Computed values

compound; symmetry; functional; effective mass of electrons [mₑ]
monoclinic Mg2Hg2Te3Se; Pm; GGA-PBEsol; 0.07